Calculated properties

- rhombohedral BaTiO3 (space group R3m): r2SCAN electronic permittivity by r2SCAN 5.39; vs measured: BaTiO3 (P4mm): electronic permittivity 5.4